Calculated properties

compound; symmetry; functional; result
BaSrAuGeSi2; Fmmm; r2SCAN meta-GGA; "imaginary dielectric function ε2 (interband only) at 3 eV 12; imaginary dielectric function ε2 (interband only) at 5 eV 6.8"
Ca2PdSi3; Fmmm; r2SCAN meta-GGA; "CIELAB lightness 70; a* -1; colour coordinate b* 2; CIELAB chroma C* 2"
As3Au3La2; P6_3/mcm; r²SCAN+rVV10; "imaginary dielectric function ε2 (interband only) at 3 eV 11; imaginary dielectric function ε2 (interband only) at 5 eV 7.1"
YFe6Sn6; P6/mmm; r2SCAN meta-GGA; maximum ρλ over the transport axes 28.1 ×10⁻¹⁶ Ω m²
Cu2MgIn2S5; Cm; r2SCAN meta-GGA; sulfur 3p band centre (filled states only, valence band top at zero) -4.05 eV
Ca5Cu2Ga; I4/mcm; r2SCAN meta-GGA; "imaginary dielectric function ε2 (interband only) at 3 eV 3.5; imaginary dielectric function ε2 (interband only) at 5 eV 3.5"
CdSb2; I4_122; r²SCAN+rVV10; atomic volume 31 Å³/atom
InP5; Pmc2_1; r²SCAN+rVV10; atomic volume 21 Å³/atom